{"compound": "extra O atom at an interstitial site in a stack of monoclinic HfO₂(010) between Mo(110) electrodes", "system": "m-HfO₂, interface 1, distance to outer electrode plane 3.5 Å, defect density 9.4×10¹³/cm²", "method": "hybrid DFT (HSE06)", "remark": "one site in one model; the defect moves or rebonds away from this site; only one void was searched; not checked against measurements", "defect formation energy for electrons exchanged with the electrode Fermi level, with respect to O₂ molecules [eV]": -4.42}
{"compound": "an O vacancy in a stack of amorphous Al2O3 between W(110) electrodes with 6.2 more O per nm²", "system": "5.7 Å from the electrode's outer plane at interface 2, in the amorphous Al2O3, at a site bonded to 3 Al, 8.8×10¹³ per cm²", "method": "DFT (r2SCAN)", "remark": "one site in one model; not checked against measurements", "defect formation energy for electrons exchanged with the electrode Fermi level, with respect to O₂ molecules [eV]": 6.87, "energy change on transferring O from this site to an interstitial site within the gate metal (negative if favorable) [eV]": 7.25, "energy to move O from this site to the nearer interface (negative if favorable) [eV]": 2.78}
{"compound": "Al-for-Hf substitution in a monoclinic HfO₂(010) stack with TiN(001) electrodes on both sides and 7.5 extra O per nm²", "system": "site in the monoclinic-phase HfO₂ film with 7 O bonds, 5.8 Å from the electrode's outermost plane at interface 1, 9.4×10¹³ cm⁻²", "method": "DFT (r2SCAN)", "remark": "one site in one model; not checked against measurements", "E_f(E_F = electrode Fermi level) vs. fcc Al and hcp Hf [eV]": 2.08}
{"compound": "Y on Al's site in a stack of amorphous Al2O3 between Ru(0001) electrodes", "system": "2.4 Å from the electrode's outer plane at interface 1, at a site bonded to 3 O + 2 Ru, 10.5×10¹³ per cm²", "method": "hybrid DFT (HSE06)", "remark": "one site in one model; run without spin; a hybrid's energy for a metal is a doubtful reference; not checked against measurements", "formation energy at the electrode's Fermi level (against hcp Y and fcc Al) [eV]": -0.37}